First-principles data

* Tb3NiSi2 in Pnma: r²SCAN compression modulus 83 GPa
* Pd15CuZn4 in P4/mmm: r²SCAN plasma energy 5.32 eV, square root of the mean-square Fermi velocity 3.83 ×10⁵ m/s, ρ·λ 8.08 ×10⁻¹⁶ Ω m², lowest Drude plasma frequency 5.14 eV, Drude plasma energy (maximum over directions) 5.41 eV, resistivity–mean free path product along the best axis 7.94 ×10⁻¹⁶ Ω m²
* Mn12O7F17 in P1: r²SCAN+U nearest-neighbour bond length d(Mn–O) 1.82 Å, nearest-neighbour bond length d(Mn–F) 1.94 Å
* AgAuO2 in C2/m: r²SCAN+rVV10 electron band mass 1.20 m_e
* Tl2HfTe3O12 in R-3m: r²SCAN atomic volume 15.1 A^3/atom
* Sr5Ag2 in C2/c: r²SCAN bulk modulus (K) 17.8 GPa
* PtRu2O6 in P-3m1: r²SCAN compression modulus 181 GPa
* Zr2PdAs2 in P63/mmc: r²SCAN real part ε1 of the complex permittivity for 633 nm light 2.5, ε2 at 633 nm 19
* YRhPtZn in F-43m: r²SCAN formation energy per atom -0.78 eV per atom
* Ba2PdGe in Amm2: r²SCAN real part ε1 of the complex permittivity for 633 nm light 6.7, ε2 at 633 nm 11
* Co6IrPt in P-6m2: r²SCAN absorption cross section per particle volume (C_abs/V) for a small sphere immersed in water, 400 to 700 nm 9.1 μm²/μm³, absorption cross section per particle volume (C_abs/V) for a small sphere immersed in water, 700 to 1350 nm 3.2 μm²/μm³
* YCuSnS3 in Ama2: HSE06 calculated band gap Eg 2.09 eV
* Cu2GeS3 (copper germanium sulphide) in Fdd2: r²SCAN convex hull distance ΔE_hull 12 meV per atom, E_coh per atom 3.83 eV per atom, crystal density 4.48 g/cm³ [measured: Cu2GeS3 (high-temperature, F-43m): density = 4.45 g/cm³]
* Sc2Se3 (scandium sesquiselenide) in P-1: r²SCAN + SOC valence-band spin splitting 0.00 meV, valence-band linear Rashba/Dresselhaus spin-splitting coefficient 0.00 eV Å, conduction-band spin splitting Δc 0.00 meV, spin-splitting parameter α of the conduction band 0.00 eV Å
* Rb3Au7 in Cmmm: r²SCAN real part ε1 of the complex permittivity for 633 nm light 3.8, ε2 at 633 nm 7.5
* AgH2As3O9 in P-1: r²SCAN mean Ag Bader volume 20.0 Å^3, mean H Bader volume 1.5 Å^3, mean As Bader volume 7.1 Å^3, mean O Bader volume 14.9 Å^3
* Ca2Fe3O8 in P-1: r²SCAN+U stiffness coefficient c24 -1.1 GPa, stiffness coefficient c25 11.9 GPa, stiffness coefficient c26 14.0 GPa, stiffness coefficient c34 -1.9 GPa, stiffness coefficient c35 -3.9 GPa, stiffness coefficient c36 2.1 GPa
* CrAsO4 (chromic arsenate) in Pnma: r²SCAN+U stiffness coefficient c11 264 GPa, stiffness coefficient c12 73.6 GPa, stiffness coefficient c13 90.2 GPa, stiffness coefficient c22 179 GPa, stiffness coefficient c23 47.5 GPa, stiffness coefficient c33 157 GPa
* Tl3SmBi2S6 in C2/m: r²SCAN+rVV10 nearest-neighbour bond length d(Sm–S) 2.81 Å, nearest-neighbour bond length d(Bi–S) 2.83 Å, nearest-neighbour bond length d(Tl–S) 3.19 Å
* Rb2KAt3 in P-3m1: r²SCAN+rVV10 convex hull distance ΔE_hull 1 meV per atom, crystal density 4.64 g/cm³, formation energy E_f calculated with spin–orbit coupling (SOC) -1.392 eV per atom
* La4SnSb2 in I-42d: r²SCAN+rVV10 plasma energy 1.86 eV, square root of the mean-square Fermi velocity 2.02 ×10⁵ m/s, ρ·λ 30.9 ×10⁻¹⁶ Ω m², lowest Drude plasma frequency 1.84 eV, Drude plasma energy (maximum over directions) 1.90 eV, resistivity–mean free path product along the best axis 30.3 ×10⁻¹⁶ Ω m²
* RaWO4 in I41/a: r²SCAN mh* (ab plane) 4.0 m_e, c-axis hole effective mass 11 m_e
* EuMoF6 in R-3: r²SCAN+U absorptive part of the interband relative permittivity at 3 eV 0.00, absorptive part of the interband relative permittivity at 5 eV 0.13
* Ba2CaPd3Sb4 in P-4m2: r²SCAN+rVV10 formation energy per atom -0.92 eV per atom